At the HSE06 + spin-orbit coupling level, an InₓGa₁₋ₓAs (x = 0.8125)/In₀.₃₁₂₅Al₀.₆₈₇₅As₀.₈₁₂₅Sb₀.₁₈₇₅ heterostructure on InAs(001) shows a CBO (second layer − the first layer) of 0.849 eV, a VBO (first layer − the second layer) of 0.0357 eV, a calculated band gap of the first layer of 0.262 eV and a calculated band gap of the second layer of 1.15 eV.

According to HSE06 + spin-orbit coupling, an InₓGa₁₋ₓN (x = 0.25)/InₓAl₁₋ₓN (x = 0.0625) heterostructure on GaN(0001) has a CBO (second layer − the first layer) of 1.64 eV, a calculated band gap of the first layer of 2.30 eV and a calculated band gap of the second layer of 4.72 eV.

At the HSE06 + spin-orbit coupling level, a HgₓCd₁₋ₓTe (x = 0.625)/CdSe₁₋ₓTeₓ (x = 0.875) heterostructure on CdTe(001) shows a CBO (second layer − the first layer) of 0.609 eV, a VBO (first layer − the second layer) of 0.323 eV, a calculated band gap of the first layer of 0.210 eV and a calculated band gap of the second layer of 1.14 eV.

According to HSE06 + spin-orbit coupling, an InAs/In₀.₂₅Al₀.₅₆₂₅Ga₀.₁₈₇₅As₀.₃₁₂₅Sb₀.₆₈₇₅ heterostructure on InP(001) has a CBO (second layer − the first layer) of 1.18 eV, a VBO (first layer − the second layer) of -0.336 eV, a calculated band gap of the first layer of 0.319 eV and a calculated band gap of the second layer of 1.17 eV.

At the HSE06 + spin-orbit coupling level, a GaAs₁₋ₓSbₓ (x = 0.3125)/In₀.₁₂₅Al₀.₀₆₂₅Ga₀.₈₁₂₅As₀.₆₈₇₅Sb₀.₃₁₂₅ heterostructure on AlAs₀.₈₇₅Sb₀.₁₂₅(001) shows a CBO (second layer − the first layer) of -0.0432 eV, a VBO (first layer − the second layer) of -0.0431 eV, a calculated band gap of the first layer of 0.862 eV and a calculated band gap of the second layer of 0.775 eV.

According to HSE06 + spin-orbit coupling, In0.5625Al0.125Ga0.3125As/In0.4375Al0.5625As on InP(001) has a CBO (second layer − the first layer) of 0.524 eV, a VBO (first layer − the second layer) of 0.233 eV, a calculated band gap of the first layer of 0.771 eV and a calculated band gap of the second layer of 1.53 eV.

At the HSE06 + spin-orbit coupling level, an AlAs₁₋ₓPₓ (x = 0.375)/HgₓZn₁₋ₓS (x = 0.5) heterostructure on Ge(110) (remark: this method failed a lab check: barrier for electrons) shows a CBO (second layer − the first layer) of -0.926 eV.

According to HSE06 + spin-orbit coupling, a GaAs₁₋ₓSbₓ (x = 0.875)/AlAs heterostructure on In₀.₄₃Ga₀.₅₇As(001) has a CBO (second layer − the first layer) of -0.257 eV, a VBO (first layer − the second layer) of 1.30 eV, a calculated band gap of the first layer of 0.675 eV and a calculated band gap of the second layer of 1.71 eV.

At the HSE06 + spin-orbit coupling level, a MgS₁₋ₓTeₓ (x = 0.9375)/HgₓMg₁₋ₓTe (x = 0.0625) heterostructure on CdTe(001) shows a CBO (second layer − the first layer) of -0.0377 eV, a VBO (first layer − the second layer) of -0.0938 eV, a calculated band gap of the first layer of 2.81 eV and a calculated band gap of the second layer of 2.68 eV.

At the HSE06 + spin-orbit coupling level, a GaSb/InₓAl₁₋ₓAs (x = 0.5625) heterostructure on In₀.₅₄Al₀.₄₆As(001) shows a CBO (second layer − the first layer) of -0.456 eV, a VBO (first layer − the second layer) of 1.09 eV, a calculated band gap of the first layer of 0.653 eV and a calculated band gap of the second layer of 1.29 eV.

According to HSE06 + spin-orbit coupling, a MgSe/MgS heterostructure on Hg₀.₁₈₇₅Cd₀.₈₁₂₅S(001) has a CBO (second layer − the first layer) of 0.177 eV, a VBO (first layer − the second layer) of 0.586 eV, a calculated band gap of the first layer of 3.53 eV and a calculated band gap of the second layer of 4.29 eV.

At the HSE06 + spin-orbit coupling level, GaSb/AlAs0.3125Sb0.6875 on In0.125Al0.875Sb(001) shows a CBO (second layer − the first layer) of 0.321 eV, a VBO (first layer − the second layer) of 0.501 eV, a calculated band gap of the first layer of 0.369 eV and a calculated band gap of the second layer of 1.19 eV.

At the HSE06 + spin-orbit coupling level, an In₀.₅₆₂₅Al₀.₃₇₅Ga₀.₀₆₂₅As/GaAs₁₋ₓSbₓ (x = 0.9375) heterostructure on InP(110) shows a CBO (second layer − the first layer) of 0.297 eV, a VBO (first layer − the second layer) of -1.05 eV, a calculated band gap of the first layer of 1.18 eV and a calculated band gap of the second layer of 0.428 eV.

According to a dielectric-dependent hybrid + spin-orbit coupling, a β-Al₀.₂₅In₀.₂₅Ga₁.₅O₃/β-(AlₓGa₁₋ₓ)₂O₃ (x = 0.75) heterostructure on β-Al₁.₅In₀.₂₅Ga₀.₂₅O₃(010) has a CBO (second layer − the first layer) of 1.61 eV, a calculated band gap of the first layer of 5.08 eV and a calculated band gap of the second layer of 6.88 eV.

At the HSE06 + spin-orbit coupling level, an InₓGa₁₋ₓAs (x = 0.6875)/InₓAl₁₋ₓAs (x = 0.625) heterostructure on In₀.₇₅Al₀.₂₅As(001) shows a CBO (second layer − the first layer) of 0.461 eV, a VBO (first layer − the second layer) of 0.178 eV, a calculated band gap of the first layer of 0.405 eV and a calculated band gap of the second layer of 1.04 eV.

According to HSE06 + spin-orbit coupling, an InAs/In₀.₅Al₀.₅As₀.₇₅Sb₀.₂₅ heterostructure on In₀.₈₇₅Al₀.₁₂₅As(001) has a CBO (second layer − the first layer) of 0.702 eV, a VBO (first layer − the second layer) of 0.0141 eV, a calculated band gap of the first layer of 0.308 eV and a calculated band gap of the second layer of 1.02 eV.

According to HSE06 + spin-orbit coupling, an InₓGa₁₋ₓP (x = 0.3125)/ZnₓCd₁₋ₓSe (x = 0.75) heterostructure on Ge(110) (remark: this method failed a lab check: barrier for electrons) has a CBO (second layer − the first layer) of -0.334 eV.

At the HSE06 + spin-orbit coupling level, an InₓGa₁₋ₓSb (x = 0.1875)/InₓAl₁₋ₓSb (x = 0.1875) heterostructure on GaSb(001) shows a CBO (second layer − the first layer) of 0.516 eV, a VBO (first layer − the second layer) of 0.366 eV, a calculated band gap of the first layer of 0.425 eV and a calculated band gap of the second layer of 1.31 eV.

According to HSE06 + spin-orbit coupling, an Al₀.₀₆₂₅Ga₀.₉₃₇₅As₀.₄₃₇₅Sb₀.₅₆₂₅/GaAs₁₋ₓSbₓ (x = 0.25) heterostructure on InP(001) has a CBO (second layer − the first layer) of -0.283 eV, a VBO (first layer − the second layer) of 0.106 eV, a calculated band gap of the first layer of 0.777 eV and a calculated band gap of the second layer of 0.600 eV.

At the HSE06 + spin-orbit coupling level, GaAs0.0625Sb0.9375/In0.0625Al0.9375As on In0.47Al0.53As(110) shows a CBO (second layer − the first layer) of 0.121 eV, a VBO (first layer − the second layer) of 1.33 eV, a calculated band gap of the first layer of 0.382 eV and a calculated band gap of the second layer of 1.83 eV.

At the a dielectric-dependent hybrid + spin-orbit coupling level, a LaAlₓGa₁₋ₓO₃ (x = 0.75)/BaₓSr₁₋ₓTiO₃ (x = 0.5) heterostructure on SrTiO₃(001) (remark: this method failed a lab check: barrier for electrons) shows a CBO (second layer − the first layer) of -1.95 eV.

At the a dielectric-dependent hybrid + spin-orbit coupling level, a PbTiO₃/NaTaₓSb₁₋ₓO₃ (x = 0.5) heterostructure on Ba₀.₅Pb₀.₅TiO₃(001) (remark: this method failed a lab check: barrier for electrons) shows a CBO (second layer − the first layer) of 0.847 eV.

According to a dielectric-dependent hybrid + spin-orbit coupling, PbTiO3/CaSnO3 on Sr0.5Pb0.5Hf0.5Ti0.5O3(001) (remark: this method failed a lab check: barrier for electrons) has a CBO (second layer − the first layer) of 0.521 eV.

At the HSE06 + spin-orbit coupling level, an In₀.₅Al₀.₁₂₅Ga₀.₃₇₅As/In₀.₂₅Al₀.₇₅As₀.₈₇₅Sb₀.₁₂₅ heterostructure on InP(001) shows a CBO (second layer − the first layer) of 0.718 eV, a VBO (first layer − the second layer) of 0.113 eV, a calculated band gap of the first layer of 0.825 eV and a calculated band gap of the second layer of 1.66 eV.

At the HSE06 + spin-orbit coupling level, an InₓGa₁₋ₓAs (x = 0.5625)/InₓAl₁₋ₓAs (x = 0.125) heterostructure on In₀.₉₃₇₅Al₀.₀₆₂₅P(001) shows a CBO (second layer − the first layer) of 0.713 eV, a VBO (first layer − the second layer) of 0.399 eV, a calculated band gap of the first layer of 0.611 eV and a calculated band gap of the second layer of 1.72 eV.

According to a dielectric-dependent hybrid + spin-orbit coupling, NaSbO3/SrTiO3 on CaTiO3(001) (remark: this method failed a lab check: barrier for electrons) has a CBO (second layer − the first layer) of 0.921 eV.

At the HSE06 + spin-orbit coupling level, a GaAs₁₋ₓSbₓ (x = 0.25)/InP heterostructure on InP(001) shows a CBO (second layer − the first layer) of 0.0554 eV, a VBO (first layer − the second layer) of 0.728 eV, a calculated band gap of the first layer of 0.600 eV and a calculated band gap of the second layer of 1.38 eV.

At the HSE06 + spin-orbit coupling level, an InAs/In₀.₁₂₅Al₀.₃₇₅Ga₀.₅As₀.₁₈₇₅Sb₀.₈₁₂₅ heterostructure on InP(001) shows a CBO (second layer − the first layer) of 1.14 eV, a VBO (first layer − the second layer) of -0.448 eV, a calculated band gap of the first layer of 0.319 eV and a calculated band gap of the second layer of 1.01 eV.

According to a dielectric-dependent hybrid + spin-orbit coupling, PbTiO3/CaSnO3 on NdScO3(001) (remark: this method failed a lab check: barrier for electrons) has a CBO (second layer − the first layer) of 0.494 eV.

At the a dielectric-dependent hybrid + spin-orbit coupling level, a β-Al₀.₂₅In₀.₅Ga₁.₂₅O₃/β-AlₓIn₁₋ₓGaO₃ (x = 0.75) heterostructure on β-Al₀.₂₅In₀.₂₅Ga₁.₅O₃(010) shows a CBO (second layer − the first layer) of 0.760 eV, a calculated band gap of the first layer of 4.57 eV and a calculated band gap of the second layer of 5.46 eV.

At the HSE06 + spin-orbit coupling level, Zn0.3125Cd0.6875Se/Cd0.5Mg0.5S0.4375Se0.5625 on InP(001) shows a CBO (second layer − the first layer) of 0.406 eV, a VBO (first layer − the second layer) of 0.647 eV, a calculated band gap of the first layer of 1.56 eV and a calculated band gap of the second layer of 2.61 eV.

According to HSE06 + spin-orbit coupling, a GaAs₁₋ₓSbₓ (x = 0.75)/AlAs heterostructure on In₀.₂₇₅Al₀.₇₂₅As(001) has a CBO (second layer − the first layer) of -0.173 eV, a VBO (first layer − the second layer) of 1.28 eV, a calculated band gap of the first layer of 0.696 eV and a calculated band gap of the second layer of 1.81 eV.